Calculated properties

- 0°-aligned MoSe<sub>2</sub>/MoSe<sub>2</sub> bilayer with both layers on AbA sites, under -1% biaxial strain, stacking listed bottom to top, anions in uppercase: rev-vdW-DF2 (remark: not checked against measurements; sensitive to the choice of valence shells) energy relative to AbA BcB stacking 73.11 meV per unit cell, interlayer gap Δz between the interfacial atomic planes 3.790 Å
- the gas-phase reaction MoO2(tBu-amd)2 + H2 → MoO2H(tBu-amd) + HtBu-amd, tBu-amd: N,N'-di-tert-butylacetamidinato: ωB97M(2)//PBE0-D3(BJ) (remark: not checked against measurements) ΔH^‡ at 298 K for one step, referenced to isolated reactants 149.2 kJ/mol
- gas-phase dissociative electron attachment e⁻ + Ta(NtBu)(NEtMe)2 → Ta(NEtMe)2 + NtBu⁻: B2GP-PLYP-D3(BJ)//ωB97X-D3(BJ) (remark: not checked against measurements) minimum energy thermochemically required for the reaction at 0 K 5.90 eV
- TaN [P-6m2], self-supporting film (orientation (0001), thickness 0.72 nm), thickness 5 atomic layers, two Ta-terminated surfaces, T = 300 K, I ∥ [1-100]: DFT-r2SCAN (remark: not checked against measurements; magnetic here, unlike the bulk, perhaps spuriously; functionals differ widely on its moments; another spin state competes) ballistic conductance divided by width (G<sub>b</sub>/W) 5.95 G₀/nm, Sharvin conductance per unit cross section G<sub>Sh</sub>/A 0.639 ×10¹⁵ S/m², conductance per unit cross section relative to bulk in the ballistic limit 17.8, σ/σ<sub>bulk</sub> in the constant relaxation time approximation with τ = τ<sub>bulk</sub> 18.2, majority-spin ballistic conductance fraction G<sub>maj</sub>/(G<sub>maj</sub> + G<sub>min</sub>) 20 %
- β-Si<sub>3</sub>N<sub>4</sub>(0001) covered with NH<sub>2</sub> (6.0 nm⁻²) and NH (6.0 nm⁻²), band of the N-H stretch of hydrogen-bonded NH2 bonded to two Si (the higher in wavenumber of 2 such; one mode per cell) at the reacting site before the step N-MoF5* + NH3 → N-MoF4(NH2)* + HF (earlier: MoF6 binds at N-H and loses F as HF; one surface proton had also moved), cell area 1.5 nm²: r²SCAN+rVV10 (remark: not checked against measurements) IR band intensity per simulation cell (electric field along the surface normal) 150 km/mol
- Si<sub>0.5</sub>Ge<sub>0.5</sub>(100)-p(2×2) (clean, asymmetric-dimer model), surface Ge atom (bonded to Si and 2 Ge; level with the surface's top heavy atom): r²SCAN+rVV10 (remark: one random arrangement of the alloy) internuclear distance of the germanium-silicon bond 2.46 Å, Ge-Ge bond length (min) 2.52 Å, maximum Ge–Ge bond length 2.55 Å
- gas-phase dissociative ionization e⁻ + PMe2(NHtBu) → PMe(NHtBu)⁺ + CH3 + 2 e⁻: B2GP-PLYP-D3(BJ)//ωB97X-D3(BJ) (remark: not checked against measurements) minimum energy thermochemically required for the reaction at 0 K 8.96 eV
- layered hexagonal (held flat) AlN with Be on 6.25% of the cation sites and compensating vacancies on 2.08% of the N sites, stress-free, one quasi-random Al45Be3N47 cell: DFT-r2SCAN (remark: not checked against measurements) energy difference from the wurtzite phase, E − E<sub>wurtzite</sub> 192.8 meV per formula unit
- CdI2-type HfS<sub>2</sub>, In<sub>Hf</sub> defect: DD-RSH-CAM (remark: a lower state may be missing; a charge may not be stable; this method missed its lab check) (+/−) CTL above the VBM 0.08 eV, (+/−) CTL below the CBM 1.97 eV
- gas-phase ion-pair formation e⁻ + Si(OtBu) → Si⁻ + OtBu⁺ (rearranged) + e⁻: B2GP-PLYP-D3(BJ)//ωB97X-D3(BJ) (remark: not checked against measurements) minimum energy thermochemically required for the reaction at 0 K 9.20 eV
- an isolated pair of neutral Al and S atoms, lowest electronic state found, head-on collision, by centre-of-mass energy: scalar-relativistic PBE0 (remark: not checked against measurements) distance of closest approach at 1000 eV 0.4032 Å, distance of closest approach at 3000 eV 0.2437 Å
- Ir [Fm-3m], Mn solute–vacancy exchange jump into a neighboring Ir site, hop length 2.72 Å, hop vector (0, 0.5, 0.5) in units of the lattice vectors a, b, c: DFT-PBEsol (remark: not checked against measurements) energy barrier E<sub>b</sub> 1.46 eV